DFT results

rutile titania (space group P4$_{2}$/mnm, no. 136), manganese-on-titanium substitution (Mn$_\text{Ti}$), q = +1, S = 2, approximate C1 symmetry / r2SCAN on HSE06 geometries (remark: a lower, rearranged state exists) / total net spin on manganese atoms: 2.73 electrons / total net spin on oxygen atoms: 1.29 electrons / total net spin on titanium atoms: -0.02 electrons